Calculated properties

Crystal & System & Theory & Remark & Reactant complex (RC) electronic energy relative to infinitely separated reactants [kJ mol⁻¹] & Electronic energy of the first transition structure (Si–O formation accompanied by 2 H transfers) measured from the reactants at infinite separation [kJ mol⁻¹] & Electronic energy change on forming the intermediate adduct from the isolated reactants [kJ mol⁻¹] & Electronic energy of the second transition state relative to the separated reactants (Si-Si breaks and H transfer) [kJ/mol] & Product complex (PC) electronic energy relative to infinitely separated reactants [kJ mol⁻¹] \\
\hline
H3PO4-assisted hydrolysis of the Si–Si bond in the silicon cluster model SiH(SiH3)2-SiH3 in aqueous solution & with 3 extra explicit water molecules and 1 M etchant, via an associative route & ωB97M-V/SMD//B3LYP-D4 & this method missed its lab check & -29.9 & 86.0 & 84.4 & 107.2 & -76.1 \\